Calculated properties

With LAK on r2SCAN geometries, we obtain for the metal with the most spin at an O vacancy holding one H (charge 0; with one electron trapped on metals) in a-InGaZnO (In:Ga:Zn = 5:1:6) (remark: not checked against measurements; a learned potential made the glass; the isotropic part lacks core polarization; such forms are almost never the stable ones; some sites may ionize in a larger cell; some sites aren't minima in HSE06) an isotropic ¹¹⁵In hyperfine coupling (mean over 4 sites where that is In) of 3138 MHz, an isotropic hyperfine coupling constant (hfcc) of indium-115, minimum for the 4 sites in which that atom is indium of 1885 MHz, a highest ¹¹⁵In Fermi contact hyperfine coupling over 4 sites where the metal in question is In of 4913 MHz and a scatter (1σ) of the isotropic ¹¹⁵In hyperfine coupling (over 4 sites where that is In) of 1288 MHz.

With transition-state theory on RPBE with r2SCAN+rVV10's prefactor, we obtain for a single Cu adatom at a B step (with a triangular microfacet) of Au(111) (remark: the same calculation in r2SCAN+rVV10 missed its lab check on barriers) an interlayer mass-transport rate per path, hopping mechanism, downward, at 25 °C of 6.9e+06 s⁻¹, an interlayer mass-transport rate per path, hopping mechanism, downward, at 100 °C of 9.2e+07 s⁻¹, an interlayer mass-transport rate per path, hopping mechanism, downward, at 250 °C of 1.8e+09 s⁻¹ and an interlayer mass-transport rate per path, hopping mechanism, downward, at 400 °C of 9.1e+09 s⁻¹.

Calculations on the Rh/Cl/Rh sandwich with fcc (001) leads and an Cl coverage of 6.9 atoms/nm² (bottom-to-top order, close-packed directions parallel) with r2SCAN + Landauer transport (remark: this method missed its lab check on sharp joins of pure metals; an idealized interface; it has moments that may be an artifact) yield a Sharvin-corrected specific resistance of 0.526 fΩ m², a mean reflection coefficient for electrons of 55.4 % and a conductance per area from the Landauer formula of 1.055 ×10¹⁵ S/m².

With DFT-LDA, we obtain for w-AlN:Lu with Lu at 8.33% of cation sites ((0001) film, 0% epitaxial strain, one Al₄₄Lu₄N₄₈ SQS supercell) (remark: not checked against measurements) a longitudinal acoustic velocity along c (open circuit) of 9.21 km/s.